crystal, case, method, result
"wurtzite GaN with 25% Sc on the cation sublattice, the Sc atoms occupying only every other basal plane", "Ga₃₆Sc₁₂N₄₈ cell at zero stress, uniform ferroelectric switching through the h-BN-like structure", LDA, spontaneous polarization Ps (half the switched charge along c) 124.3 μC/cm2
"AlN (wurtzite), B content 8.33% of cation sites", "film orientation (0001), biaxial strain 0%, one Al₄₄B₄N₄₈ SQS, switching path: uniform, via layered hexagonal", r2SCAN+rVV10, spontaneous polarization Ps (half the switched charge along c) 138.9 μC/cm2; mean anion displacement relative to the cations 1.162 Å; anion effective charge Z_eff averaged over its displacement -2.97 e
"wurtzite AlN with 50% Sc on the cation sublattice, the Sc atoms occupying only every other basal plane", "Al₂₄Sc₂₄N₄₈ cell at zero stress, uniform ferroelectric switching through the h-BN-like structure", LDA, spontaneous polarization Ps (half the switched charge along c) 103.1 μC/cm2
"ZnO (wurtzite), Mg content 33.3% of cation sites", "film orientation (0001), biaxial strain -2%, one Zn₃₂Mg₁₆O₄₈ SQS, switching path: uniform, via layered hexagonal", r2SCAN+rVV10, spontaneous polarization Ps (half the switched charge along c) 91.5 μC/cm2; mean anion displacement relative to the cations 1.341 Å; anion effective charge Z_eff averaged over its displacement -1.96 e
wurtzite ZnO with Mg on 58.3% of the cation sites, "stress-free, one quasi-random Mg28Zn20O48 cell, uniform polarization reversal through the layered hexagonal structure", LDA, spontaneous polarization Ps (half the switched charge along c) 81.3 μC/cm2
"wurtzite AlN with 16.7% B on the cation sublattice, the B atoms occupying only every other basal plane", "Al₄₀B₈N₄₈ cell at zero stress, uniform ferroelectric switching through the h-BN-like structure", r2SCAN+rVV10, spontaneous polarization Ps (half the switched charge along c) 144.6 μC/cm2; mean anion displacement relative to the cations 1.174 Å; anion effective charge Z_eff averaged over its displacement -2.98 e
"GaN (wurtzite), Y content 16.7% of cation sites", "film orientation (0001), biaxial strain +2%, one Ga₄₀Y₈N₄₈ SQS, switching path: uniform, via layered hexagonal", LDA, spontaneous polarization Ps (half the switched charge along c) 113.2 μC/cm2
"GaN (wurtzite), Y content 33.3% of cation sites", "σ = 0, Ga₃₂Y₁₆N₄₈ SQS (one configuration), homogeneous P reversal, wurtzite → h-BN-like → inverted wurtzite", PBEsol, spontaneous polarization Ps (half the switched charge along c) 106.0 μC/cm2
wurtzite ZnO with Mg on 66.7% of the cation sites, "(0001) film at -3% biaxial strain, one quasi-random Mg32Zn16O48 cell, uniform polarization reversal through the layered hexagonal structure", PBEsol, spontaneous polarization Ps (half the switched charge along c) 91.8 μC/cm2
"AlN (wurtzite), Gd content 4.17% of cation sites", "σ = 0, Al₄₆Gd₂N₄₈ SQS (one configuration), homogeneous P reversal, wurtzite → h-BN-like → inverted wurtzite", LDA, spontaneous polarization Ps (half the switched charge along c) 132.6 μC/cm2